* ordered Hf0.5Zr0.5O2 (Pc, No. 7), La_{Zr}-Y_{Hf} associate, polar orthorhombic, layer-by-layer Hf/Zr ordering on (001), defect charge -1, total spin 1/2, defect point group ≈ C1: HSE06 hybrid DFT (remark: this charge is never the stable one) total spin population on the Hf atoms -0.01 electrons, total spin population on the La atoms 0.03 electrons, total spin population on the O atoms 0.99 electrons, total spin population on the Y atoms 0.00 electrons, total spin population on the Zr atoms -0.02 electrons
* monoclinic HfO2, Si_{Hf}-Li_{i} associate, q = 0, S = 1/2, approximately C1 symmetry: PBEsol on HSE06 geometries (remark: this charge is never the stable one) total spin population on the Hf atoms 0.05 electrons, total spin population on the Li atoms 0.11 electrons, total spin population on the O atoms 0.34 electrons, total spin population on the Si atoms 0.50 electrons